Within r2SCAN meta-GGA, chlorine substituting for oxygen in amorphous indium zinc oxide with In:Zn = 2:1 (charge +1, as a chloride ion, with Cl bonded to Zn at 2.33 Å, Zn at 2.54 Å, In at 2.55 Å, In at 2.64 Å) (remark: a learned potential made the glass) is found to have a highest harmonic vibrational frequency of the defect atoms (host fixed) of 305 cm⁻¹ and a net atomic charge of that Cl from Bader analysis of -0.66 e.
interstitial F in amorphous In-Zn oxide (In:Zn = 1:2) (charge -1, as a fluoride ion, with F bonded to Zn at 1.88 Å, Zn at 2.26 Å, Zn at 2.30 Å) was studied in r2SCAN meta-GGA (remark: a learned potential made the glass), where its highest harmonic vibrational frequency of the defect atoms (host fixed) equals 432 cm⁻¹ and its net atomic charge of that F from Bader analysis equals -0.80 e.
oxygen interstitial in melt-quenched amorphous InGaZnO₄ (270 K/ps) (charge -2, as an oxide ion, with O bonded to Ga at 1.93 Å, In at 2.19 Å, In at 2.20 Å, In at 2.32 Å) was studied in r2SCAN meta-GGA (remark: a learned potential made the glass), where its highest harmonic vibrational frequency of the defect atoms (host fixed) equals 566 cm⁻¹ and its net atomic charge of that O from Bader analysis equals -1.32 e.
Within r2SCAN meta-GGA, the O-site F dopant in amorphous InGaZnO (In/Ga/Zn = 4/1/1) (charge -1, as a fluoride ion, with two electrons trapped near it, with F bonded to In at 2.21 Å, In at 2.23 Å, In at 2.42 Å) (remark: a learned potential made the glass; in a larger cell the conduction band may take its electrons) is found to have a highest harmonic vibrational frequency of the defect atoms (host fixed) of 363 cm⁻¹ and a net atomic charge of that F from Bader analysis of -0.81 e.
Within r2SCAN meta-GGA, fluorine substituting for oxygen in amorphous indium gallium oxide with In:Ga = 1:1 (charge -1, as a fluoride ion, with two electrons trapped near it, with F bonded to Ga at 1.88 Å, In at 2.13 Å) (remark: a learned potential made the glass) is found to have a highest harmonic vibrational frequency of the defect atoms (host fixed) of 458 cm⁻¹ and a net atomic charge of that F from Bader analysis of -0.79 e.
a-In-Ga-O (In:Ga = 1:5) containing an O_i defect (charge -2, as an oxide ion, with O bonded to Ga at 1.79 Å, In at 2.02 Å) was studied in r2SCAN meta-GGA (remark: a learned potential made the glass), where its highest harmonic vibrational frequency of the defect atoms (host fixed) equals 654 cm⁻¹ and its net atomic charge of that O from Bader analysis equals -1.24 e.
the O-site F dopant in amorphous InGaZnO (In/Ga/Zn = 2/2/1) (total charge +1, fluoride configuration, F forming a 1.88 Å bond to Ga and a 2.31 Å bond to In) was studied in r2SCAN meta-GGA (remark: a learned potential made the glass), where its highest harmonic vibrational frequency of the defect atoms (host fixed) equals 420 cm⁻¹ and its net atomic charge of that F from Bader analysis equals -0.79 e.
Within r2SCAN meta-GGA, one extra H2O molecule (intact or dissociated into two OH groups) in amorphous In-Ga-Zn-O (In:Ga:Zn = 5:1:6) (charge 0, as two hydroxyls, with O bonded to Zn at 1.99 Å, In at 2.30 Å, In at 2.47 Å, and O bonded to Zn at 2.01 Å, Zn at 2.03 Å, In at 2.16 Å) (remark: a learned potential made the glass) is found to have a highest harmonic vibrational frequency of the defect atoms (host fixed) of 3721 cm⁻¹ and a mean atoms-in-molecules (AIM) charge of that oxygen of -1.27 e.